Calculated properties

With r²SCAN, we obtain for ZrTcO$_4$ (I4$_1$md, #109) a crystal density of 5.85 g/cm^3, a formation energy with respect to competing phases of 62 meV atom⁻¹ and a cohesive energy of the solid of 6.53 eV/atom.

With r2SCAN+U, we obtain for LiMg$_6$CrV$_6$O$_{14}$ (R$\bar{3}$, #148) a V/N of 9.5 Å3/atom.